{"compound": "SnGeTe3Se", "system": "two-dimensional crystal", "method": "DFT (LDA)", "remark": "doubtful: it includes the strain energy of another functional's geometry", "formation energy from the elements [eV/atom]": 0.05}
{"compound": "orthorhombic MoW2Si6", "space_group": "C222", "method": "DFT-PBE", "remark": "doubtful: it includes the strain energy of another functional's geometry", "formation energy from the elements [eV/atom]": -0.33}